rev-vdW-DF2 gives Ge2SeS (space group Pm) an E_mix (ref. GeSe and GeS, both R3m) of 6.671 meV atom⁻¹.